PBEsol+U predicts that NaBiZrTiO₆ (Cm, #8) (remark: doubtful: it includes the strain energy of another functional's geometry) has a NaBiTi₂O₆–NaBiZr₂O₆ mixing energy (C2/m endmembers as reference) of 4.647 meV/atom.